Simulation summary

At the PET-MAD-S 1.6 (machine-learned potential) level, Pb3ZnSe4 (R-3m) shows a formation energy of -0.61 eV per atom.
At the PBEsol level, ordered Zr0.5Ti0.5Si (Pmmm) (at p = 12 GPa) shows a D(E) averaged from about 0.2 eV below to about 0.2 eV above EF of 0.481 states/eV per atom and an average electron speed at the Fermi level of 5.219 10⁵ m/s.